Computed values

## RuCl4 on the Al/Ru-terminated (110) surface of RuAl
optB88-vdW//rev-vdW-DF2 results
remark: the same calculation in rev-vdW-DF2 missed its lab check on binding energies
harmonic-oscillator adsorption free energy at 10 Pa, 200 °C: -4.39 eV
harmonic-oscillator adsorption free energy at 10 Pa, 300 °C: -4.10 eV
harmonic-oscillator adsorption free energy at 10 Pa, 400 °C: -3.81 eV

## antimony-doped cubic SrTiO3 (space group Pm-3m), 6.25% Ti-site substitution, 1.0×10²¹ cm⁻³, non-SOC calculation, ordered array of neutral impurities, host at its undoped r2SCAN lattice constants
HSE06 on r²SCAN geometries results
remark: this method missed its lab check; forms that distort the whole host were lower
calculated change in E_g on adding as many electrons to the undoped host in jellium: 0.056 eV
electron optical effective mass (undoped host, same electron concentration, jellium background): 0.682 m₀
unscreened ħω_p (undoped host, same electron count, jellium background): 1.46 eV

## 4H-SiC, magnesium-on-silicon substitution neighboring a vanadium-on-silicon substitution, 4H polytype, charge +1, spin 1, on the hexagonal site of Si and the quasi-cubic site of Si, about Cs symmetry, nucleus: Mg with 4 C at 2.09 to 2.16 Å, part of the defect, 2.12 Å from the atom with the most spin
HSE results
²⁵Mg quadrupolar coupling constant C_Q: -9.94 MHz
EFG asymmetry (V_xx − V_yy)/V_zz: 0.19
net unpaired spin inside the atomic Voronoi polyhedron: 0.098 electrons
site-projected net spin of s character (PAW sphere): -0.009 electrons
local p-channel spin population (PAW-sphere projection): 0.036 electrons
d-orbital spin population in the atom's PAW sphere: 0.014 electrons

## reactant complex of the gas-phase ligand exchange SnCl2 + SiH3N(CH3)2 → Sn(N(CH3)2)Cl + SiH3Cl, 2S+1 = 1
ωB97X-D3(BJ) results
entropy minus the summed entropies of the isolated reactants, all at 1 bar and 298 K: -181.9 J/(mol K)
overall charge on the first reactant's atoms by Hirshfeld (stockholder) partitioning: -0.21 e

## Zn interstitial near the amorphous Al2O3/amorphous InGa3Zn2O8 interface, 0.7 Å into the amorphous InGa3Zn2O8 from interface 2, bonded to 4 O at charge +2
HSE results
remark: one site in one model
total spin magnetisation in charge state +2: 0.00 Bohr magnetons
nearest-neighbour distance of the Zn atom (Zn–O), q = +2: 1.982 Å
partial charge of the zinc atom from intrinsic atomic orbitals, charge state +2: 1.53 e

## a Ga vacancy with added H near the interface of amorphous SiO2 on β-Ga2O3(-201), 2.5 Å into the β-Ga2O3 from interface 1
r²SCAN results
remark: one site in one model; not checked against measurements
passivation reaction energy (negative if exothermic) exchanging atoms with H2 molecules (Fermi level at mid-gap of β-Ga2O3): -2.49 eV

## BCl3 on the clean W-terminated WC(0001) surface, molecular adsorption, coverage 1.14 nm⁻²
r²SCAN+rVV10 results
remark: at best metastable, as a reacted form is lower in r2SCAN+rVV10
shortest interfacial Cl-W bond, adsorbate Cl to substrate W: 2.56 Å
shortest interfacial B-W bond, adsorbate B to substrate W: 2.53 Å
largest change in B-Cl bond length on adsorption: 0.139 Å

## 2H-WSe2, oxygen-on-selenium substitution neighboring a vacant tungsten site (OSe–VW), 2H polytype, at the measured lattice, charge -2, C1 but nearly Cs symmetry, local vibrational mode: the highest of 3
r²SCAN results
remark: the ground state's spin is unsure
harmonic wavenumber ν̃: 606 cm-1
harmonic frequency calculated in the 72-atom host supercell with one k-point: 607 cm-1
harmonic LVM frequency with the defect's ¹⁶O replaced by ¹⁸O: 574 cm-1

## bare Au(111), ordered monolayer of the sulfonic acid C18H38O3S (R-SO3H → RSO3* + ½ H2, R = octadecyl)
BEEF-vdW on rev-vdW-DF2 geometries results
remark: not checked against measurements; without the herringbone reconstruction; a small difference, which magnifies errors
grafting energy per additional molecule between grafting densities of 3.43 and 3.92 nm⁻² (negative = favourable): 0.4 eV
grafting energy per additional molecule between grafting densities of 3.92 and 4.58 nm⁻² (negative = favourable): -1.3 eV

## clean m-HfO2(-111), C atom (in C4H10Ga; bonded to 2 H, C and Ga; one of 2 alike) of the adsorbed product of the step GaEt3 → GaEt2* + Et*, coverage = 0.76/nm2
r²SCAN ΔSCF on r²SCAN+rVV10 geometries results
remark: its lab check passed, but had no case like this; the product may have lower forms
binding energy E_b of the carbon 1s level with respect to the vacuum level of the surface without adsorbates (calibrated to one measured line): 289.02 eV

## CF2 bound to hydroxylated monoclinic ZrO2(001), areal density of bridging OH 7.5/nm², molecular adsorption, coverage 0.93 nm⁻²
ωB97M-V//r²SCAN+rVV10 results
remark: not checked against measurements; at best metastable, as a reacted form is lower in r2SCAN+rVV10
adsorption energy (negative if bound): -1.33 eV

## gaseous SiMe2(NiPr2), name: (diisopropylamido)dimethylsilicon
binary-encounter-Bethe (BEB) theory on Hartree-Fock orbitals with an ωB97M-V threshold results
remark: this method missed its lab check
maximum total electron ionization cross section σ_max: 27.1 Å²

## NiAl (space group #221), randomly distributed Sn_Al substitutional defects, 12% of Al sites, equivalent to 6.1 per 100 total lattice sites
LDA on PBEsol geometries results
Fermi-level DOS per atom: 0.38 states/(eV atom)

## LaAlO3 glass, one Kr atom, at one cell's bottleneck, in a ring of 2 Al, 2 La and 4 O atoms, centred 2.11 Å from the nearest atom of the undisturbed glass, closest contact Kr to O 2.54 Å
r²SCAN on r²SCAN+rVV10 geometries results
remark: not checked against measurements; a learned potential made the glass; bonds of the glass change; a lower path may be missing; the energy may include a settling of the glass
migration barrier from the lowest-energy site to the highest saddle point on the most favorable path through the glass: 2.97 eV

## Al2SiO5 glass, reaction Al-O + HBr → Al-Br + H-O of one molecule with one Al-O bond, product structure, from one representative bond of length 1.91 Å between the attacked Al (bound to 6 O) and the departing O (bound to 3 Al, at 95° and 164° to the bond)
r²SCAN+rVV10 results
remark: a learned potential made the glass; other bonds change too; the molecule falls apart with no barrier
Al–O distance (attacked atom to leaving atom): 3.36 Å
distance between the attacked Al and the Br of the molecule: 2.46 Å
separation of the migrating hydrogen from the molecule-derived bromine: 2.43 Å
internuclear distance r from the migrating H to the leaving-group O: 0.97 Å

## (0001) face of beta-Si3N4 bearing 6.0 NH2 and 6.0 NH species per square nanometre, Sb atom (in Cl2Sb; bonded to 2 Cl, and to N of the surface) of the adsorbed product of the step N-H* + SbCl3 → N-SbCl2* + HCl, coverage = 0.67/nm2
r²SCAN on r²SCAN+rVV10 geometries results
remark: the product may have lower forms
ground-state QTAIM charge of Sb: 1.59 e

## Ga2O3 in the amorphous phase, O atom (neighbours Ga at 1.84 Å (which has 4 O), Ga at 1.88 Å (5 O), Ga at 1.89 Å (4 O)), pristine structure from quench run 5, 1 eV line broadening, absolute energy scale set by the measured peak of ZnO
r²SCAN with half a core hole results
remark: not checked against measurements; a learned potential made the glass
maximum cross-section σ_max of the 1st of 3 O K-edge absorption peaks: 1.09 Mb
O K-edge XAS peak cross-section (peak 2 of 3): 1.52 Mb
O K-edge XAS peak height (absolute cross section, 3rd of 3 peaks): 0.46 Mb

## shorted PbZr0.5Ti0.5O3-based FeCAP (P4mm phase, (001) orientation) with Ir(001) electrodes, 16 cation planes thick, ending in (Zr,Ti)O2 below and PbO above, ordered alloy, fcc Ir strained to fit the film, abrupt single-domain model, polarized away from the top interface, planes counted from the interface that the polarization points away from
r²SCAN+rVV10 results
remark: not checked against measurements
Fermi-level density of states of cation layer 1: 0.21 per eV per cation
Fermi-level density of states of cation layer 2: 0.031 per eV per cation
Fermi-level density of states of cation layer 3: 0.0083 per eV per cation
Fermi-level density of states of cation layer 4: 0.00081 per eV per cation
Fermi-level density of states of cation layer 5: 0.00050 per eV per cation
Fermi-level density of states of cation layer 6: 3e-05 per eV per cation

## H3PO4 attack on a Si(NH2)3-N(CH3)SiH3 cluster representing SiCN with Si–N bond rupture in aqueous medium, microsolvated by 3 extra waters, 1 mol/L etchant, associative route
ωB97M-V/SMD//B3LYP-D4 results
remark: this method missed its lab check; the change with temperature is unreliable; probably overstates the barrier, as another protonated group would leave first; ωB97M-V's Si-N barriers are far below those from measured etch rates
activation free energy at 80 °C (largest rise from the reactants or any earlier minimum, on or off the pathway): 63.3 kJ mol⁻¹
log10 of the per-bond transition state theory rate in s⁻¹ at 80 °C in 1 M etchant: 3.5
activation free energy at 160 °C (largest rise from the reactants or any earlier minimum, on or off the pathway): 65.0 kJ mol⁻¹
log10 of the per-bond transition state theory rate in s⁻¹ at 160 °C in 1 M etchant: 5.1

## amorphous In-Ga-Zn-O (In:Ga:Zn = 3:1:1), O atom (of a hydroxyl; neighbours In at 2.27 Å (which has 5 O), In at 2.28 Å (5 O), In at 2.29 Å (6 O); H at 0.967 Å; 0.97 Å from the defect) at interstitial H (charge +1; as a hydroxyl; nearest metals In at 2.5 Å, Ga at 2.6 Å, In at 2.7 Å, In at 2.7 Å and In at 2.7 Å)
LAK with a full core hole on r²SCAN geometries results
remark: such values missed their lab check; a learned potential made the glass
change in oxygen K-edge X-ray absorption onset energy from that of the same atom without the defect: 2.23 eV
shift in the center of gravity of the O K-edge absorption relative to the same atom without the defect: 0.92 eV

## NH3 on acac-precovered Rh(211) (1.7 acac/nm²), 1.78 nm² cell, acac: acetylacetonate
rev-vdW-DF2 results
nearest-neighbour N_ads–Rh_surf distance: 2.13 Å
maximum N–H bond distance in the adsorbate: 1.04 Å

## initially bare hexagonal La2O3(0001) surface with 2 F in place of each of 1.7 O per nm², surface area of 1.20 nm² per cell
r²SCAN+rVV10 results
remark: from a provisional projection
average F–La ICOHP of added F bonded to 2 La: -3.21 eV
mean ICOBI per F–La bond, added F with 2 La neighbors: 0.38

## amorphous In-Ga mixed oxide with a molar In-to-Ga ratio of 1:2, O atom (bonded to 3 Ga; 2.63 Å from the defect) at an O vacancy holding one H (charge -1; as H on metal; the missing O was bonded to 2 In and 2 Ga; nearest metals In at 1.8 Å, Ga at 2.0 Å, In at 2.1 Å, Ga at 2.5 Å and Ga at 3.7 Å)
LAK on r²SCAN geometries results
remark: such values missed their lab check; a learned potential made the glass; metals trap two of the electrons, and in HSE06 such forms are almost never as stable as charge +1
¹⁷O quadrupole coupling C_Q (eQV_zz/h): 5.92 MHz

## MgO (space group Fm-3m), Pd on Mg's site, net spin 1 μB at charge +1 and 2 μB at charge 0
HISS + one-dimensional multiphonon theory with HSE06 coupling results
remark: from an extrapolated curve; other routes probably dominate; such values missed their lab check badly, and real capture can be far faster
direct MPE hole capture cross section at 300 K (initial charge 0): 5.2e-21 cm²

## α-quartz SiO2 (space group #154), hafnium-on-silicon substitution neighboring a zirconium-on-silicon substitution (HfSi–ZrSi), charge +1, spin 1/2, about C1 symmetry, nucleus: Zr with 6 O at 1.90 to 2.82 Å, part of the defect, 2.19 Å from the atom with the most spin
DD-PBE0 on HSE06 geometries results
e²qQ/h (⁹¹Zr): -64.9 MHz
net unpaired spin inside the atomic Voronoi polyhedron: -0.019 electrons

## a free-standing (111) film of 6 cation layers cut from polar orthorhombic (Pca21) ZrO2, polar axis c, 1×2 cell, with 2 × (OH⁻ added on the positive face and H⁺ added on the negative face), doped with 2 La for Zr and 1 O vacancy per 92 Å² cell, dopants in the outermost cation layer at the polarization's negative face
r²SCAN+rVV10 results
remark: not checked against measurements; includes a lasting rearrangement of the host
mean Δ bond vector, doped vs undoped, cation layer 1 from the positive end of the polarization: 0.00 Å
mean Δ bond vector, doped vs undoped, cation layer 2 from the positive end of the polarization: 0.00 Å
mean Δ bond vector, doped vs undoped, cation layer 3 from the positive end of the polarization: 0.01 Å
mean Δ bond vector, doped vs undoped, cation layer 4 from the positive end of the polarization: 0.02 Å
mean Δ bond vector, doped vs undoped, cation layer 5 from the positive end of the polarization: 0.10 Å
mean Δ bond vector, doped vs undoped, cation layer 6 from the positive end of the polarization: 0.47 Å

## bare Al(111) surface, ordered monolayer of the phosphonic acid C12H11O3P (R-PO(OH)2 → RPO3H* + ½ H2, R = biphenyl-4-yl), packing density 3.63 molecules/nm², 1 per supercell
optB88-vdW on rev-vdW-DF2 geometries results
remark: not checked against measurements; noisy by about 0.05 eV
substrate workfunction (WF) before SAM deposition: 4.23 eV

## Si dangling bond (backed by two Si and one Ge) with added F near the interface of nitrided SiO2 on Si0.75Ge0.25(110) strained to Si, 1.0 Å from interface 2 on the Si0.75Ge0.25 side
HSE results
remark: one site in one model; the site was built around H, so may be tight; a lower structure may be missing; not checked against measurements
E_b(F) at constant q = 0 (vs. free F atom, E_b > 0 means bound): 5.60 eV
energy released on binding a free F atom when E_F lies at the top of the Si0.75Ge0.25 valence band: 5.60 eV
E_bind(F) (isolated-atom reference, exothermic positive, E_F at midgap of Si0.75Ge0.25): 5.60 eV
F binding energy relative to the gas-phase atom (positive when bound, electron chemical potential at the Si0.75Ge0.25 CBM): 5.35 eV

## initially unpassivated, dimerized silicon (100) in the buckled p(2×2) structure, after adsorbing 13.5 sulfur atoms per nm², removal of one surface atom as Si(g), surface area of 1.18 nm² per cell
HSE06//r²SCAN+rVV10 results
remark: not checked against measurements; a rebuilt layer, which a real surface needn't reach; an upper bound
lowest removal energy found among the sites, with any ligands supplied by the surface: 7.52 eV

## surface reaction SiICH2CHCH2(a) → CH2CHCH2(a) + SiI(a) on NiSi(010) terminated by both Ni and Si atoms (cell with b < a < c)
RPBE//rev-vdW-DF2 results
remark: not checked against measurements
ΔE of reaction with adsorbates at infinite separation: -0.19 eV

## Ir(111)-(2×2) with 0.25 ML of O in fcc sites, F atom (bonded to Ta; F-Ta 1.85 Å; one of 2 alike) of intact adsorbed TaF5, coverage = 0.98/nm2
RPBE ΔSCF on r²SCAN+rVV10 geometries results
remark: not checked against measurements; a bond of the surface opens
ΔE_B(F 1s) + Φ(adsorbate-free surface), relative to the average over 5 F bonded to Ta in gaseous TaF5: -3.09 eV

## gas-phase ion-pair formation e⁻ + Si(NMe2) → Si⁻ + NMe2⁺ (rearranged) + e⁻
PBE0-D3(BJ)//ωB97X-D3(BJ) results
remark: not checked against measurements
thermochemical reaction threshold ΔE(0 K): 8.31 eV